| compound | symmetry | system | theory | remark | result |
|---|---|---|---|---|---|
| InGa4NAs4 | Cm, #8 | neutral arsenic on the gallium site (site 4 of 4), 30 atoms/cell | r2SCAN+D3(BJ) | doubtful: the k-mesh, or the interpolation on it, may be too coarse | net spin moment of the cell 0.151 μB; largest spin moment on one atom 0.016 μB |
| scheelite-type BaWO4 | I4_1/a, #88 | hafnium incorporated on the tungsten sublattice, site fraction 1/8 | DFT-PBEsol | - | net spin moment of the cell 2 μB; largest spin moment on one atom 0.377 μB |
| anatase TiO2 | - | rhodium incorporated on the titanium sublattice, site fraction 1/10 | DFT-PBEsol | - | net spin moment of the cell 1 μB; largest spin moment on one atom 0.517 μB |
| Li2MnSiO4 | Pmn2_1, #31 | neutral vacancy on the oxygen sublattice (site 1 of 3), 32 atoms/cell | HLE16 | - | net spin moment of the cell 20 μB; largest spin moment on one atom 4.634 μB |
| B1 YN | - | silicon incorporated on the nitrogen sublattice, site fraction 1/27 | DFT-PBEsol | doubtful: the moment doesn't fit the electron count, so bands are partly filled on this k-mesh | net spin moment of the cell 1.222 μB; largest spin moment on one atom 0.372 μB |
| ordered Mg2Sn1.5Ge1.5O8 | P3m1, #156 | neutral vacancy on the magnesium sublattice (site 2 of 4), 26 atoms/cell | DFT (r2SCAN) | - | net spin moment of the cell 2 μB; largest spin moment on one atom 0.376 μB |
| TiGeO4 | Pmc21 | Cl substituting for O (next to 2 Ge and 1 Ti), 1 in 16 | vdW-DF2 | doubtful: the moment doesn't fit the electron count, so bands are partly filled on this k-mesh | net spin moment of the cell 0.822 μB; largest spin moment on one atom 0.210 μB |
| Mg2Cd2Se3Te | C2 | Cu substituting for Cd, 12.5% Cu | TASK | - | net spin moment of the cell 1 μB; largest spin moment on one atom 0.385 μB |
| 2H-WS2 | P6_3/mmc, #194 | silicon incorporated on the sulfur sublattice, site fraction 1/16 | DFT (LDA) | doubtful | net spin moment of the cell 0.188 μB; largest spin moment on one atom 0.105 μB |
| Ca7CuPt2O12 | C2, #5 | indium incorporated on the platinum sublattice, site fraction 1/4 | Hartree-Fock | - | net spin moment of the cell 1 μB; largest spin moment on one atom 0.926 μB |
| ordered Cd0.75Hg0.25S | P1, #1 | bismuth incorporated on the sulfur sublattice (site 8 of 8), site fraction 1/16 | DFT-PBEsol | doubtful | net spin moment of the cell 0.333 μB; largest spin moment on one atom 0.072 μB |
| ZrTi2Sn2Se10 | - | neutral vacancy on the titanium sublattice in a sheet, 30 atoms/cell | BEEF-vdW | doubtful | net spin moment of the cell 1.993 μB |
| Na2CaSnBr6 | R3 | Mg substituting for Na (site 2 of 2), 1 in 6 | DFT-PBEsol | - | net spin moment of the cell 1 μB |
| K6InTe4Cl | P6_3mc, #186 | bismuth incorporated on the tellurium sublattice (4-fold site), site fraction 1/16 | GAM | - | net spin moment of the cell 1.001 μB; largest spin moment on one atom 0.329 μB |
| cubic CaSiO3 perovskite | Pm-3m, #221 | yttrium incorporated on the calcium sublattice, doped with 25% yttrium | DFT-PBEsol | doubtful | net spin moment of the cell 0.219 μB; largest spin moment on one atom 0.061 μB |
| YInSe3 | R3c, #161 | neutral vacancy on the yttrium sublattice, 30 atoms/cell | optB86b-vdW | - | net spin moment of the cell 1 μB; largest spin moment on one atom 0.262 μB |
| ordered Cd0.75Zn0.25Se0.25Te0.75 | Pmm2, #25 | antimony incorporated on the cadmium sublattice (next to 1 Se and 3 Te), site fraction 1/12 | PBEsol+D3(BJ) | doubtful: the moment doesn't fit the electron count, so bands are partly filled on this k-mesh | net spin moment of the cell 0.750 μB; largest spin moment on one atom 0.172 μB |
| Ba2F2BrI | P4mm | neutral Ba vacancy (site 1 of 2), 24-atom cell | r2SCAN+rVV10 | - | net spin moment of the cell 2 μB; largest spin moment on one atom 1.043 μB |
| In2Ga5Sb7 | I-4m2, #119 | mercury incorporated on the gallium sublattice (site 2 of 3), site fraction 1/10 | DFT (r2SCAN) | doubtful | net spin moment of the cell 0.409 μB; largest spin moment on one atom 0.048 μB |
| Ca2Al2Se5 | P-3m1, #164 | neutral vacancy on the selenium sublattice (6-fold site), 36 atoms/cell | GAM | doubtful | net spin moment of the cell 0.222 μB; largest spin moment on one atom 0.006 μB |
| BaMnO3 | R3m | N substituting for O (site 3 of 3), 1 in 18 | DFT-PBEsol | - | net spin moment of the cell 5 μB; largest spin moment on one atom 2.350 μB |
| Sr2ZnO3 | Pnma, #62 | phosphorus incorporated on the oxygen sublattice (site 1 of 3), site fraction 1/24 | BLYP+D3(BJ) | - | net spin moment of the cell 1 μB; largest spin moment on one atom 0.536 μB |
| HfZr3S4Se4 | P1 | neutral Se vacancy (site 4 of 4), 24-atom cell | TASK | doubtful | net spin moment of the cell 1.93 μB |
| InAlI4 | P21/m | neutral I vacancy (site 1 of 6), 24-atom cell | rVV10 | - | net spin moment of the cell 1 μB; largest spin moment on one atom 0.233 μB |